With the study of doping limits (r2SCAN+rVV10, against HSE06's band edges), we obtain for TlLaS2 (R-3m) an upper limit of the Fermi level under n-type doping, measured down from the CBM of 1.29 eV and an E_pin(p-type) − E_VBM of 0.19 eV.
With the study of doping limits (r2SCAN+rVV10, against HSE06's band edges), we obtain for cesium copper iodide (CsCu2I3) (Cmcm, #63) an upper limit of the Fermi level under n-type doping, measured down from the CBM of 2.47 eV.